First-principles data

dissociative ionization of gas-phase AsHBr2 by electron impact to give AsHBr⁺ + Br + 2e⁻
functional: B2GP-PLYP-D3(BJ)//ωB97X-D3(BJ)
remark: not checked against measurements
thermochemical threshold at 0 K: 11.27 eV

bare Si(111)-(2×2) surface with adatoms, reaction SiH3CH3(g) → SiH2CH3* + H* (dissociative adsorption; SiH2CH3 goes to the Si rest atom and H to the Si adatom) at an adatom and the nearest rest atom (bare Si and bare Si), 1.54 nm² cell
functional: r2SCAN+rVV10
remark: this method missed its lab check on barriers
transition-state energy relative to the adsorbed state: 0.76 eV
saddle-point energy relative to the separated reactants: 0.45 eV
reverse barrier: 2.42 eV
overall barrier height, largest energy difference between any state and a later, higher one: 0.76 eV

gas-phase reaction CoCp(CO)(PH3) → CoCp(CO) + PH3
functional: a collision-limit estimate on ωB97M-V//PBE0-D3(BJ)
remark: not checked against measurements; unsure, as CCSD(T) disagrees
log10 of the upper limit to the high-pressure-limit rate constant (s⁻¹) at 200 °C: 10.6
log10 of the upper limit to the high-pressure-limit rate constant (s⁻¹) at 300 °C: 12.0
log10 of the upper limit to the high-pressure-limit rate constant (s⁻¹) at 400 °C: 12.9

hexagonal Ta5N6 (#193)
functional: rev-vdW-DF2
remark: not checked against measurements
E_f: -1.27 eV atom⁻¹

monoclinic IGZO (#10), interstitial N, Ga and Zn ordered in rows, charge +1, spin 1, about Cs symmetry, nucleus: In with 5 O at 2.09 to 2.26 Å and 1 N at 2.26 Å, 2.26 Å from the atom with the most spin, mean of 2 alike
functional: PBEsol on HSE06 geometries
remark: this charge is never the stable one
quadrupolar coupling constant CQ of ¹¹⁵In: 172 MHz
Voronoi spin population of the atom: 0.035 electrons

wurtzite AlN with Sc on 27.1% of the cation sites, stress-free, one quasi-random Al35Sc13N48 cell
functional: r2SCAN meta-GGA
lattice parameter a: 3.231 Å
c: 5.021 Å

single Cr atom on freestanding 1T-TiS2 monolayer with one S vacancy in the top S layer, where it lands from below
functional: r2SCAN+rVV10
Bader charge on the Cr atom: 1.04 e
Hirshfeld spin population of Cr, N↑ − N↓: 3.89 μB
spin moment of the whole cell (N↑ − N↓): 7.99 μB
shortest Cr–S interatomic distance: 2.28 Å
shortest Cr–Ti interatomic distance: 3.19 Å

orthorhombic Ni3La2 (#64), r2SCAN structure, axes a < c < b
functional: LAK
ρλ along the a axis at constant λ: 15.8 ×10⁻¹⁶ Ω m²
resistivity–mean free path product for transport along b, constant-λ approximation: 18.3 ×10⁻¹⁶ Ω m²
ρ₀λ product along c (constant mean free path approximation): 15.8 ×10⁻¹⁶ Ω m²
ρλ product (constant mean free path, from the direction-averaged conductivity): 16.5 ×10⁻¹⁶ Ω m²